| formula | case | theory | remark | result |
|---|---|---|---|---|
| ruthenium thermal ALD on the Ru(101̄1) surface by alternating Ru(TMM)(CO)₃ and H₂ pulses | doses: 10 Pa for 2 s then 100 Pa for 10 s, with 5 s purges, tmm: trimethylenemethane | a mean-field microkinetic model on rev-vdW-DF2 (worse than guessing on published processes) | this model missed its lab check; the model has no sink for the precursor's carbon, so any that stays limits growth; no growth of Ru, with solid C favoured; that may be false, as this functional puts deposition too far uphill | net Ru growth per cycle (100 °C) 0.00 atoms/nm²; net Ru growth per cycle (200 °C) 0.00 atoms/nm² |
| oxidation of the Ge–Si bond in the SiGe cluster model GeH(GeH₃)₂-SiH₃ by H₂O₂ in aqueous solution | explicit solvation by 3 extra waters, 1 molar etchant, oxidation in more than one elementary step | ωB97M-V/SMD//B3LYP-D4 | this method missed its lab check | Gibbs energy of the reactant complex relative to the separated reactants (25 °C) 28.6 kJ/mol; Gibbs energy of the first transition state relative to the separated reactants (Si-O forms and 2 H transfers, 25 °C) 106.6 kJ/mol; Gibbs energy of the intermediate relative to the separated reactants (with the bond whole, 25 °C) 101.2 kJ/mol; Gibbs energy of the second transition state relative to the separated reactants (Ge-O forms, Ge-Si breaks, O-O breaks and 2 H transfers, 25 °C) 131.6 kJ/mol; Gibbs energy of the product complex relative to the separated reactants (25 °C) -393.4 kJ/mol |